AgCu$_2$Sn intermetallic [P3m1] was studied in r2SCAN (remark: doubtful: it includes the strain energy of another functional's geometry), where its ΔE$_f$ equals 0.13 eV per atom.